Relaxed structures from a DFT study of the gas-phase abstraction Ti(CH3)2Cp2 + H → Ti(CH2)(CH3)Cp2 + H2

They can include metastable forms and fragments. Learned potentials proposed many of the starting structures.

The reactants' complex (12 C, 17 H and 1 Ti atoms, doublet), relaxed in ωB97X-D3(BJ):
30
pbc="F F F"
Ti 0.169 0.036 -0.058
C 0.439 0.842 1.907
H 0.708 1.908 1.847
H 1.252 0.311 2.426
H -0.47 0.759 2.527
C 2.196 0.52 -0.553
H 2.455 0.246 -1.59
H 2.89 -0.008 0.118
H 2.364 1.602 -0.439
C -0.071 1.658 -1.8
H 0.771 1.88 -2.453
C -0.375 2.312 -0.587
H 0.207 3.11 -0.131
C -1.536 1.714 -0.041
H -2.012 1.985 0.901
C -1.946 0.683 -0.914
H -2.812 0.038 -0.781
C -1.031 0.64 -2.001
H -1.075 -0.037 -2.852
C -0.37 -2.11 -0.912
H -0.82 -2.21 -1.898
C -1.071 -1.941 0.312
H -2.152 -1.898 0.435
C -0.116 -1.874 1.353
H -0.332 -1.738 2.411
C 1.167 -1.98 0.775
H 2.114 -1.911 1.309
C 1.012 -2.13 -0.624
H 1.818 -2.216 -1.351
H -3.374 -0.192 2.663
